First-principles data

Crystal  Symmetry  Functional  Theoretical band gap E_g [eV]  observed
titanium dioxide  #136  HSE06  3.37  band gap 3.0 eV (rutile)